First-principles data

According to r2SCAN+rVV10, an F atom (bonded to Ga of the surface) of reacted hexafluorobutadiene (split into F (on Ga) and C4F5 (on Ga and O)) on beta-Ga2O3 (010) (clean surface) (surface coverage 0.73 nm⁻²) (remark: the surface is metastable, as it has a lower form; other products may be lower) has a F(adsorbate)-Ga(surface) bond distance of 1.77 angstrom and a perpendicular height above the outermost heavy atom of the adsorbate-free substrate of 1.3 angstrom.